## Bi$_{2}$K$_{5}$Sb$_{2}$ [C2/m, monoclinic]
r2SCAN results
density ρ: 3.83 g/cm³
decomposition energy (negative if stable): 3 meV atom⁻¹
cohesion energy: 2.08 eV atom⁻¹
Fermi-level density of states: 0.22 per eV per atom

## langasite-type BTGS
r2SCAN results
density ρ: 5.48 g/cm³
decomposition energy (negative if stable): -23 meV atom⁻¹
cohesion energy: 6.03 eV atom⁻¹

## Gd2O3 [R-3]
r2SCAN results
density ρ: 7.62 g/cm³
cohesion energy: 7.01 eV atom⁻¹
experiment: Gd2O3 (cubic D5_3, Ia-3): density 7.407 g/cm³

## Cu2CoSiO5 [C2/m]
r2SCAN+U results
density ρ: 4.59 g/cm³
decomposition energy (negative if stable): 36 meV atom⁻¹

## Tb3As2S [Immm]
r2SCAN+rVV10 results
density ρ: 7.79 g/cm³
decomposition energy (negative if stable): -5 meV atom⁻¹
Fermi-level density of states: 0.24 per eV per atom

## Hg$_{2}$CuBS$_{4}$ [I$\bar{4}$, tetragonal]
r2SCAN+rVV10 results
density ρ: 6.61 g/cm³
decomposition energy (negative if stable): 33 meV atom⁻¹
cohesion energy: 3.35 eV atom⁻¹

## alpha-CaAlF5 [C2/c]
r2SCAN+rVV10 results
density ρ: 2.98 g/cm³
decomposition energy (negative if stable): 14 meV atom⁻¹
cohesion energy: 5.53 eV atom⁻¹

## barium dititanate (BaTi$_{2}$O$_{5}$) [Cmcm, orthorhombic]
r2SCAN results
density ρ: 5.06 g/cm³
decomposition energy (negative if stable): 137 meV atom⁻¹
cohesion energy: 6.46 eV atom⁻¹
experiment: BaTi2O5 (monoclinic, C2): density 5.2 g/cm³ (single crystal)